Relaxed structures from a DFT study of an O dangling bond (backed by one Hf) near the interface of amorphous HfO2 on monolayer MoS2

They can include metastable forms and reference structures, such as a clean host or a free molecule. Learned potentials proposed many of the starting structures, and made any amorphous part.

A reaction's end (H9Hf46Mo16O96S32, charge +1), relaxed in r2SCAN+rVV10:
199
Lattice="12.6898 0 0 0 10.9897 0 0 0 19.6023" pbc="T T T"
S 1.418 1.452 1.527
S 4.569 1.458 1.532
S 7.74 1.452 1.498
S 10.941 1.46 1.526
S 6.154 4.192 1.514
S 9.357 4.177 1.512
S 12.531 4.181 1.518
S 1.424 6.939 1.508
S 7.742 6.944 1.493
S 10.936 6.924 1.472
S 4.555 6.969 1.548
S 3.012 9.709 1.517
S 6.158 9.708 1.535
S 9.347 9.72 1.495
S 12.543 9.701 1.475
S 2.994 4.195 1.556
Mo 9.338 6.027 3.04
Mo 10.949 8.768 3.013
Mo 2.99 0.537 3.094
Mo 6.167 0.542 3.083
Mo 9.334 0.545 3.058
Mo 12.518 0.521 3.07
Mo 1.41 3.275 3.104
Mo 4.586 3.284 3.096
Mo 7.755 3.284 3.056
Mo 10.938 3.287 3.088
Mo 2.994 6.033 3.097
Mo 6.165 6.034 3.061
Mo 12.522 6.026 3.056
Mo 1.421 8.773 3.055
Mo 4.584 8.791 3.095
Mo 7.751 8.776 3.051
S 1.385 1.428 4.637
S 4.584 1.448 4.648
S 10.91 1.436 4.637
S 7.753 1.461 4.628
S 6.19 4.214 4.62
S 9.336 4.21 4.62
S 12.514 4.219 4.642
S 7.759 6.948 4.609
S 10.916 6.948 4.575
S 1.404 6.95 4.632
S 4.596 6.95 4.639
S 2.985 9.688 4.645
S 6.186 9.696 4.644
S 9.361 9.666 4.557
S 12.52 9.659 4.587
S 3.008 4.203 4.665
H 9.076 10.145 6.649
H 11.315 7.341 6.924
H 9.057 3.316 7.137
O 2.605 1.964 7.179
H 4.648 2.767 7.228
O 11.952 10.628 7.28
O 12.176 2.561 7.384
O 3.436 6.78 7.446
O 12.164 7.433 7.376
O 9.2 10.786 7.36
O 5.204 3.513 7.536
H 6.4 5.299 7.518
Hf 10.82 1.18 7.566
O 1.684 4.803 7.647
O 4.282 9.716 7.834
O 9.005 2.756 7.932
O 5.926 6.002 7.977
O 1.877 9.71 8.001
O 5.182 1.001 8.249
Hf 3.721 4.967 8.18
Hf 3.082 0.406 8.303
Hf 1.214 2.858 8.296
O 11.036 4.936 8.4
O 7.521 8.911 8.43
Hf 12.628 9.217 8.432
Hf 0.118 5.78 8.589
Hf 6.672 2.416 8.709
Hf 3.204 8.189 8.721
Hf 5.94 10.125 8.873
O 1.252 7.478 9.127
O 7.501 0.612 9.229
O 1.156 1.131 9.29
Hf 7.096 7.028 9.321
O 10.493 0.653 9.447
O 8.993 6.357 9.363
O 10.664 8.777 9.38
Hf 9.083 10.016 9.372
O 3.115 3.329 9.451
O 7.388 4.299 9.484
Hf 9.569 4.34 9.6
O 5.261 8.095 9.632
O 0.721 4.205 9.996
O 3.589 5.76 10.008
O 3.191 0.087 10.298
O 12.124 6.494 10.432
O 0.411 9.678 10.37
O 5.916 2.462 10.514
O 11.115 3.171 10.572
O 8.371 8.49 10.804
O 5.816 10.542 10.81
O 8.534 2.606 10.944
Hf 10.147 7.305 10.912
O 3.025 8.251 10.889
O 6.501 6.22 11.102
Hf 1.156 0.483 11.187
Hf 0.82 7.876 11.219
Hf 10.305 1.533 11.303
Hf 2.729 4.041 11.287
O 8.854 10.884 11.29
O 10.181 5.3 11.359
Hf 4.565 6.863 11.415
Hf 7.094 1.031 11.476
Hf 6.755 4.138 11.52
Hf 12.142 4.668 11.642
Hf 4.026 10.111 11.849
O 1.45 5.575 11.938
O 1.765 2.315 12.027
O 4.76 4.474 12.094
O 11.559 8.229 12.093
O 12.037 0.75 12.194
O 5.273 8.553 12.472
O 2.071 10.269 12.51
Hf 8.218 9.278 12.746
O 4.541 0.557 13.047
O 6.776 2.461 13.006
O 8.115 4.671 12.992
O 9.226 7.378 12.959
O 1.41 7.922 13.081
O 7.161 10.901 13.232
O 9.759 1.684 13.266
O 12.287 3.576 13.341
O 3.696 6.619 13.261
O 9.916 9.817 13.504
O 2.727 4.059 13.596
O 12.136 6.144 13.632
Hf 1.73 6.094 14.011
Hf 11.009 7.948 14.05
Hf 11.142 0.356 14.136
Hf 1.305 2.606 14.119
O 5.966 5.983 14.177
Hf 8.494 3.023 14.258
Hf 4.561 4.516 14.426
Hf 8.014 6.28 14.373
Hf 5.044 7.828 14.371
O 7.187 8.324 14.409
Hf 1.571 9.476 14.403
Hf 5.85 0.877 14.466
O 12.212 9.592 14.543
O 1.684 0.561 14.662
O 3.523 9.111 14.85
O 4.743 2.531 15.082
O 9.956 6.184 15.116
Hf 11.522 4.787 15.168
O 12.412 1.771 15.325
O 0.888 4.561 15.301
O 10.147 3.276 15.429
O 1.347 7.542 15.408
O 7.492 1.799 15.51
O 7.777 4.531 15.484
O 3.329 5.734 15.525
O 5.681 10.249 15.638
O 10.147 0.544 15.801
O 9.886 8.723 15.872
O 2.238 2.62 16.082
O 11.949 6.566 16.397
O 5.21 7.782 16.397
O 7.818 6.924 16.465
O 5.254 4.51 16.575
Hf 7.07 8.892 16.62
Hf 1.255 0.739 16.708
O 1.605 9.692 16.654
Hf 3.859 9.518 16.866
Hf 11.197 2.096 17.023
Hf 4.205 2.491 17.063
O 11.794 4.097 17.145
Hf 10.13 7.121 17.097
O 8.05 10.543 17.152
O 3.318 0.547 17.271
Hf 1.194 4.004 17.277
Hf 7.168 5.071 17.312
Hf 0.783 7.74 17.263
O 12.044 0.135 17.392
Hf 10.23 10.196 17.354
Hf 7.727 1.568 17.481
Hf 3.767 5.993 17.463
O 3.024 7.922 17.817
O 5.774 1.574 17.858
O 1.576 5.933 17.867
O 11.554 8.476 17.936
O 0.517 2.231 17.994
O 7.805 3.443 18.13
O 3.216 4.002 18.053
O 5.62 9.472 18.142
O 9.723 1.283 18.183
O 9.137 5.665 18.215
O 8.883 8.513 18.237
O 5.647 6.062 18.517
H 5.808 10.353 18.504
H 9.515 4.88 18.629
H 5.814 6.842 19.06
H 8.748 8.318 19.17

A reaction's end (H9Hf46Mo16O96S32, charge +1), relaxed in r2SCAN+rVV10:
199
Lattice="12.6898 0 0 0 10.9897 0 0 0 19.6023" pbc="T T T"
S 1.405 1.338 1.528
S 4.554 1.344 1.537
S 7.722 1.346 1.499
S 10.924 1.35 1.522
S 6.133 4.084 1.506
S 9.335 4.078 1.502
S 12.52 4.073 1.509
S 1.416 6.834 1.512
S 7.725 6.84 1.492
S 10.924 6.824 1.468
S 2.997 9.596 1.531
S 6.142 9.594 1.543
S 9.333 9.613 1.508
S 12.529 9.59 1.484
S 2.98 4.082 1.557
S 4.539 6.854 1.552
Mo 7.735 3.182 3.049
Mo 9.324 5.924 3.033
Mo 12.509 5.917 3.045
Mo 10.936 8.662 3.018
Mo 2.976 0.427 3.101
Mo 6.15 0.432 3.085
Mo 9.318 0.444 3.056
Mo 12.502 0.415 3.069
Mo 1.395 3.162 3.099
Mo 4.57 3.172 3.096
Mo 10.921 3.184 3.072
Mo 2.98 5.919 3.099
Mo 6.147 5.92 3.055
Mo 1.405 8.662 3.065
Mo 4.568 8.675 3.102
Mo 7.735 8.669 3.057
S 1.37 1.322 4.633
S 10.896 1.343 4.624
S 7.739 1.361 4.622
S 6.17 4.102 4.62
S 9.321 4.108 4.608
S 12.496 4.109 4.626
S 1.389 6.833 4.63
S 4.585 6.83 4.638
S 7.738 6.833 4.598
S 10.914 6.832 4.561
S 2.974 9.575 4.649
S 6.172 9.587 4.647
S 9.345 9.568 4.561
S 12.501 9.559 4.591
S 4.569 1.342 4.654
S 2.99 4.085 4.66
H 9.368 7.573 6.73
H 9.133 10.116 6.662
H 11.315 7.38 6.984
O 2.497 1.923 7.112
H 9.033 3.371 7.148
O 11.946 10.652 7.255
O 9.193 10.794 7.345
O 12.141 2.586 7.354
O 3.478 6.776 7.435
H 9.469 7.28 7.414
O 12.204 7.47 7.351
Hf 10.802 1.194 7.579
O 5.329 3.629 7.632
O 1.689 4.822 7.624
O 4.295 9.747 7.827
O 8.976 2.805 7.937
O 1.896 9.749 8
Hf 3.847 4.908 8.201
O 5.714 5.971 8.163
Hf 3.105 0.469 8.3
O 5.175 1.028 8.253
Hf 1.195 2.887 8.254
O 11.059 4.992 8.399
Hf 12.642 9.256 8.424
O 7.509 8.891 8.464
Hf 6.61 2.506 8.645
Hf 0.161 5.814 8.583
Hf 3.222 8.216 8.705
Hf 5.955 10.142 8.882
O 1.276 7.514 9.112
O 7.498 0.617 9.225
O 1.127 1.18 9.291
Hf 7.036 6.931 9.302
O 3.115 3.294 9.431
O 9.011 6.408 9.373
O 10.676 8.81 9.365
Hf 9.065 10.034 9.381
O 10.499 0.677 9.451
O 7.412 4.443 9.529
Hf 9.582 4.39 9.605
O 5.249 8.125 9.653
O 0.748 4.242 9.996
O 3.571 5.729 10.055
O 3.168 0.131 10.303
O 12.146 6.535 10.43
O 0.414 9.709 10.361
O 5.935 2.535 10.497
O 11.137 3.211 10.562
O 8.418 8.553 10.836
O 5.793 10.592 10.811
O 8.55 2.674 10.922
Hf 10.158 7.351 10.906
O 3.022 8.283 10.872
Hf 1.152 0.522 11.175
O 6.493 6.273 11.15
Hf 0.832 7.915 11.215
Hf 10.311 1.58 11.297
Hf 2.727 4.065 11.259
O 8.866 10.942 11.294
Hf 7.1 1.075 11.425
O 10.2 5.343 11.364
Hf 4.546 6.889 11.415
Hf 6.765 4.182 11.536
Hf 12.156 4.706 11.637
Hf 4.014 10.153 11.848
O 1.449 5.603 11.947
O 1.756 2.341 12.032
O 4.774 4.491 12.132
O 11.574 8.27 12.099
O 12.033 0.784 12.195
O 5.248 8.593 12.478
O 2.056 10.292 12.506
Hf 8.234 9.327 12.749
O 6.796 2.49 12.993
O 8.131 4.711 13.007
O 9.238 7.419 12.977
O 4.502 0.593 13.065
O 1.42 7.95 13.082
O 7.142 10.938 13.195
O 9.769 1.733 13.264
O 12.288 3.617 13.346
O 3.702 6.644 13.272
O 9.928 9.865 13.513
O 2.721 4.093 13.591
O 12.144 6.185 13.648
Hf 1.73 6.122 14.01
Hf 11.02 7.985 14.045
Hf 11.153 0.398 14.132
Hf 1.309 2.64 14.112
O 5.974 6.021 14.199
Hf 8.501 3.059 14.258
Hf 5.852 0.917 14.438
Hf 4.56 4.551 14.403
Hf 8.022 6.321 14.378
Hf 5.049 7.865 14.368
O 7.191 8.367 14.411
Hf 1.575 9.509 14.399
O 12.219 9.632 14.552
O 1.689 0.593 14.665
O 3.525 9.143 14.859
O 4.759 2.578 15.078
O 9.964 6.219 15.129
Hf 11.527 4.821 15.172
O 12.422 1.808 15.332
O 0.891 4.594 15.306
O 10.153 3.309 15.44
O 1.35 7.575 15.411
O 7.494 1.835 15.507
O 7.791 4.568 15.495
O 3.331 5.758 15.533
O 5.692 10.3 15.634
O 10.155 0.585 15.805
O 9.889 8.763 15.878
O 2.252 2.655 16.083
O 11.956 6.594 16.417
O 5.22 7.83 16.401
O 7.823 6.966 16.472
O 5.263 4.543 16.598
Hf 7.077 8.939 16.604
Hf 1.266 0.774 16.708
O 1.613 9.726 16.663
Hf 3.864 9.554 16.864
Hf 11.206 2.132 17.025
Hf 4.218 2.531 17.057
Hf 10.133 7.155 17.098
O 11.803 4.128 17.155
O 8.059 10.585 17.164
O 3.328 0.584 17.276
Hf 1.204 4.037 17.275
Hf 7.17 5.11 17.311
Hf 0.791 7.773 17.262
Hf 10.238 10.231 17.348
O 12.05 0.173 17.404
Hf 7.732 1.611 17.472
Hf 3.774 6.022 17.461
O 3.036 7.956 17.826
O 5.783 1.611 17.872
O 1.586 5.965 17.877
O 11.559 8.513 17.944
O 0.534 2.265 18.003
O 7.8 3.484 18.148
O 3.225 4.034 18.065
O 5.63 9.531 18.144
O 9.727 1.331 18.192
O 9.149 5.7 18.229
O 8.887 8.547 18.239
O 5.659 6.133 18.527
H 5.815 10.43 18.461
H 9.531 4.891 18.59
H 5.828 6.985 18.947
H 8.752 8.351 19.171

A reaction's end (H9Hf46Mo16O96S32, charge +1), relaxed in r2SCAN+rVV10:
199
Lattice="12.6898 0 0 0 10.9897 0 0 0 19.6023" pbc="T T T"
S 1.371 1.382 1.526
S 4.519 1.388 1.526
S 7.692 1.384 1.489
S 10.897 1.391 1.522
S 2.943 4.122 1.548
S 6.104 4.123 1.504
S 9.309 4.112 1.501
S 12.486 4.115 1.512
S 1.376 6.872 1.502
S 4.509 6.893 1.538
S 7.696 6.875 1.482
S 10.893 6.86 1.467
S 2.963 9.642 1.511
S 6.111 9.64 1.527
S 12.495 9.636 1.474
S 9.302 9.651 1.494
Mo 7.706 3.217 3.047
Mo 9.293 5.961 3.03
Mo 7.704 8.707 3.042
Mo 10.903 8.701 3.013
Mo 2.945 0.468 3.091
Mo 6.117 0.474 3.075
Mo 9.285 0.478 3.05
Mo 12.473 0.453 3.07
Mo 1.363 3.206 3.1
Mo 4.537 3.214 3.089
Mo 10.891 3.222 3.078
Mo 2.946 5.959 3.087
Mo 6.121 5.962 3.053
Mo 12.475 5.959 3.051
Mo 1.374 8.705 3.05
Mo 4.537 8.72 3.083
S 1.342 1.362 4.64
S 4.537 1.382 4.648
S 7.705 1.396 4.618
S 10.859 1.374 4.622
S 6.138 4.14 4.618
S 9.287 4.145 4.61
S 12.465 4.151 4.634
S 1.359 6.881 4.626
S 4.549 6.879 4.623
S 7.716 6.88 4.596
S 10.869 6.878 4.573
S 2.943 9.616 4.636
S 6.139 9.626 4.634
S 9.311 9.598 4.553
S 12.475 9.592 4.587
S 2.96 4.132 4.659
H 9.004 10.105 6.645
H 11.248 7.432 6.964
H 8.978 3.394 7.139
O 2.51 2.077 7.238
O 12.053 2.566 7.322
O 11.897 10.656 7.256
O 9.135 10.773 7.33
O 12.122 7.505 7.369
Hf 10.716 1.18 7.508
H 5.464 6.642 7.476
O 1.603 4.771 7.611
H 6.227 5.309 7.642
O 6.399 6.303 7.64
O 3.79 6.608 7.643
O 5.361 3.903 7.789
O 4.301 9.781 7.82
O 8.905 2.818 7.92
O 1.903 9.768 7.951
O 5.167 1.095 8.242
Hf 3.087 0.517 8.306
Hf 1.017 2.845 8.336
Hf 3.574 4.666 8.282
O 11.005 4.964 8.335
Hf 12.658 9.279 8.39
O 7.541 8.949 8.463
Hf 0.086 5.809 8.552
Hf 3.249 8.214 8.641
Hf 6.601 2.564 8.66
Hf 5.972 10.211 8.835
O 1.313 7.486 9.028
O 7.492 0.661 9.224
O 1.044 1.097 9.274
O 10.446 0.707 9.408
O 9.119 6.432 9.376
Hf 7.25 7.086 9.448
O 10.691 8.841 9.409
Hf 9.089 10.049 9.367
O 2.982 3.178 9.591
Hf 9.601 4.378 9.602
O 7.446 4.477 9.558
O 5.301 8.065 9.582
O 0.574 4.244 9.887
O 3.704 5.536 10.145
O 3.168 0.163 10.301
O 0.445 9.686 10.339
O 12.193 6.541 10.425
O 5.947 2.533 10.512
O 11.111 3.177 10.573
O 3.05 8.277 10.752
O 8.38 8.474 10.816
O 5.793 10.562 10.767
O 8.544 2.64 10.948
Hf 10.238 7.346 10.935
Hf 1.161 0.509 11.18
O 6.51 6.26 11.186
Hf 0.879 7.922 11.168
Hf 10.305 1.545 11.295
Hf 4.584 6.951 11.322
O 8.862 10.889 11.284
Hf 7.099 1.051 11.424
O 10.253 5.336 11.353
Hf 2.941 3.98 11.458
Hf 6.839 4.151 11.565
Hf 12.199 4.66 11.632
Hf 4.037 10.194 11.857
O 1.514 5.422 11.95
O 1.789 2.287 12.081
O 11.642 8.258 12.114
O 12.038 0.742 12.17
O 4.884 4.268 12.273
O 5.223 8.603 12.477
O 2.072 10.238 12.476
Hf 8.253 9.284 12.756
O 4.561 0.641 13.023
O 6.868 2.433 13.017
O 8.208 4.669 13.017
O 9.288 7.388 12.965
O 1.504 7.878 13.023
O 3.749 6.557 13.153
O 7.147 10.876 13.179
O 9.794 1.681 13.267
O 12.312 3.563 13.35
O 9.95 9.822 13.505
O 12.193 6.138 13.62
O 2.791 4.013 13.674
Hf 1.788 6.066 13.988
Hf 11.177 0.353 14.125
Hf 1.331 2.582 14.138
Hf 11.062 7.934 14.061
O 6.021 5.957 14.197
Hf 8.544 3.011 14.28
Hf 5.042 7.764 14.337
Hf 8.06 6.28 14.379
O 7.198 8.315 14.378
Hf 1.606 9.448 14.377
Hf 5.907 0.883 14.453
Hf 4.646 4.468 14.461
O 12.255 9.587 14.534
O 1.72 0.533 14.658
O 3.561 9.1 14.829
O 4.794 2.495 15.131
O 9.999 6.161 15.114
Hf 11.572 4.774 15.155
O 12.449 1.75 15.333
O 0.939 4.555 15.308
O 10.196 3.26 15.442
O 1.373 7.53 15.367
O 7.529 1.785 15.529
O 7.811 4.523 15.495
O 3.428 5.808 15.48
O 5.715 10.287 15.646
O 10.185 0.531 15.796
O 9.933 8.706 15.859
O 2.267 2.589 16.101
O 11.99 6.564 16.369
O 5.252 7.798 16.361
O 7.859 6.926 16.455
O 5.291 4.499 16.594
Hf 7.093 8.89 16.592
O 1.641 9.669 16.634
Hf 1.281 0.712 16.709
Hf 3.898 9.507 16.844
Hf 11.229 2.086 17.027
Hf 4.234 2.451 17.096
O 11.833 4.092 17.142
Hf 10.173 7.105 17.093
O 8.086 10.53 17.143
Hf 0.823 7.728 17.236
O 3.343 0.523 17.291
Hf 1.226 3.982 17.283
Hf 7.207 5.069 17.317
Hf 10.262 10.181 17.343
O 12.075 0.115 17.395
Hf 3.804 5.984 17.448
Hf 7.752 1.552 17.503
O 1.619 5.923 17.837
O 3.067 7.91 17.795
O 5.804 1.558 17.909
O 11.601 8.454 17.925
O 0.54 2.211 17.998
O 3.249 3.995 18.045
O 7.832 3.435 18.132
O 5.657 9.449 18.131
O 9.753 1.271 18.181
O 9.175 5.654 18.211
O 8.936 8.503 18.224
O 5.682 6.092 18.5
H 5.843 10.322 18.509
H 9.551 4.87 18.629
H 5.846 6.89 19.017
H 8.81 8.332 19.164

A reaction's end (H9Hf46Mo16O96S32, charge +1), relaxed in r2SCAN+rVV10:
199
Lattice="12.6898 0 0 0 10.9897 0 0 0 19.6023" pbc="T T T"
S 1.411 1.438 1.519
S 4.556 1.445 1.527
S 7.727 1.444 1.487
S 10.932 1.446 1.508
S 6.14 4.181 1.501
S 9.342 4.168 1.494
S 12.526 4.174 1.507
S 1.415 6.926 1.51
S 7.729 6.931 1.477
S 10.929 6.914 1.464
S 4.543 6.95 1.542
S 2.998 9.693 1.519
S 6.141 9.698 1.523
S 9.343 9.712 1.481
S 12.535 9.684 1.47
S 2.984 4.182 1.552
Mo 9.324 0.537 3.039
Mo 7.74 3.276 3.042
Mo 6.154 6.02 3.048
Mo 9.327 6.017 3.023
Mo 7.74 8.772 3.027
Mo 10.938 8.758 3.003
Mo 2.981 0.526 3.091
Mo 6.154 0.531 3.071
Mo 12.506 0.509 3.056
Mo 1.4 3.259 3.094
Mo 4.575 3.27 3.088
Mo 10.929 3.274 3.063
Mo 2.985 6.017 3.094
Mo 12.508 6.014 3.051
Mo 1.409 8.757 3.056
Mo 4.572 8.774 3.086
S 9.347 9.661 4.538
S 1.373 1.416 4.622
S 4.575 1.438 4.643
S 10.899 1.429 4.614
S 7.746 1.452 4.611
S 6.175 4.2 4.612
S 9.333 4.195 4.591
S 12.498 4.199 4.625
S 1.394 6.932 4.627
S 4.59 6.934 4.63
S 10.901 6.936 4.566
S 7.748 6.953 4.577
S 2.98 9.673 4.636
S 6.18 9.684 4.626
S 12.502 9.653 4.577
S 2.996 4.183 4.655
H 9.122 10.108 6.659
H 7.695 5.297 7.022
H 8.412 5.515 6.985
H 11.259 7.337 7.044
O 2.511 1.899 7.117
H 9.032 3.341 7.165
O 12.152 2.56 7.348
O 11.945 10.628 7.259
O 9.197 10.778 7.348
O 3.489 6.743 7.434
O 12.161 7.439 7.371
Hf 10.806 1.176 7.585
O 5.343 3.603 7.632
O 1.691 4.795 7.627
O 4.3 9.716 7.827
O 8.985 2.766 7.947
O 1.899 9.72 8
Hf 3.85 4.876 8.204
O 5.704 5.946 8.186
Hf 3.11 0.438 8.301
O 5.183 0.994 8.253
Hf 1.202 2.859 8.255
O 11.06 4.952 8.398
Hf 12.642 9.23 8.427
O 7.525 8.856 8.45
Hf 0.159 5.78 8.586
Hf 6.615 2.47 8.651
Hf 3.224 8.185 8.701
Hf 5.964 10.106 8.879
O 1.274 7.487 9.101
O 7.502 0.585 9.228
O 1.13 1.151 9.291
Hf 7.059 6.902 9.308
O 3.121 3.267 9.434
O 9.031 6.386 9.384
O 10.682 8.789 9.371
Hf 9.071 10.007 9.381
O 10.505 0.651 9.455
O 7.419 4.417 9.542
Hf 9.587 4.364 9.614
O 5.261 8.095 9.65
O 0.749 4.212 9.997
O 3.568 5.702 10.057
O 3.172 0.108 10.304
O 12.15 6.506 10.431
O 0.419 9.681 10.362
O 5.938 2.504 10.5
O 11.14 3.181 10.568
O 8.415 8.523 10.834
O 5.797 10.559 10.807
O 8.552 2.64 10.928
Hf 10.163 7.322 10.91
O 3.027 8.256 10.865
Hf 1.156 0.496 11.176
O 6.503 6.247 11.155
Hf 0.837 7.886 11.213
Hf 10.314 1.55 11.302
Hf 2.734 4.039 11.263
O 8.871 10.91 11.296
Hf 7.103 1.044 11.428
O 10.208 5.314 11.373
Hf 4.555 6.862 11.41
Hf 6.77 4.153 11.54
Hf 12.162 4.676 11.641
Hf 4.019 10.127 11.847
O 1.453 5.574 11.948
O 1.759 2.315 12.034
O 4.778 4.462 12.131
O 11.584 8.242 12.102
O 12.037 0.756 12.199
O 5.25 8.565 12.477
O 2.062 10.266 12.506
Hf 8.238 9.298 12.749
O 6.8 2.461 12.997
O 8.138 4.682 13.01
O 9.244 7.392 12.976
O 4.511 0.568 13.061
O 1.428 7.922 13.079
O 7.147 10.908 13.198
O 9.773 1.703 13.269
O 3.707 6.614 13.267
O 12.291 3.588 13.351
O 9.933 9.835 13.515
O 2.726 4.065 13.593
O 12.15 6.157 13.649
Hf 1.735 6.094 14.01
Hf 11.026 7.957 14.047
Hf 11.157 0.369 14.136
Hf 1.313 2.612 14.114
O 5.979 5.99 14.198
Hf 8.507 3.031 14.261
Hf 5.858 0.89 14.439
Hf 4.565 4.522 14.404
Hf 8.027 6.293 14.379
Hf 5.051 7.833 14.365
O 7.194 8.338 14.409
Hf 1.581 9.482 14.398
O 12.224 9.603 14.555
O 1.694 0.566 14.666
O 3.532 9.117 14.857
O 4.763 2.549 15.08
O 9.968 6.194 15.13
Hf 11.532 4.795 15.173
O 12.427 1.779 15.335
O 0.896 4.567 15.308
O 10.158 3.282 15.442
O 1.357 7.549 15.41
O 7.498 1.807 15.51
O 7.796 4.541 15.498
O 3.337 5.733 15.53
O 5.697 10.276 15.638
O 10.159 0.556 15.809
O 9.891 8.738 15.883
O 2.255 2.627 16.085
O 11.962 6.57 16.414
O 5.225 7.803 16.397
O 7.826 6.94 16.472
O 5.267 4.516 16.599
Hf 7.082 8.913 16.601
Hf 1.269 0.746 16.709
O 1.618 9.699 16.663
Hf 3.87 9.527 16.863
Hf 11.21 2.106 17.026
Hf 4.221 2.503 17.059
Hf 10.14 7.13 17.099
O 11.807 4.103 17.156
O 8.062 10.557 17.172
O 3.333 0.556 17.277
Hf 1.208 4.01 17.277
Hf 7.172 5.085 17.312
Hf 0.797 7.747 17.262
O 12.054 0.147 17.407
Hf 10.242 10.205 17.355
Hf 7.736 1.585 17.476
Hf 3.778 5.996 17.46
O 3.041 7.929 17.825
O 5.787 1.585 17.876
O 1.591 5.939 17.878
O 11.568 8.487 17.945
O 0.537 2.239 18.005
O 7.804 3.459 18.148
O 3.229 4.006 18.066
O 5.635 9.493 18.144
O 9.731 1.305 18.195
O 9.152 5.677 18.228
O 8.899 8.52 18.246
O 5.658 6.109 18.528
H 5.824 10.388 18.469
H 9.534 4.868 18.588
H 5.824 6.966 18.941
H 8.755 8.299 19.172
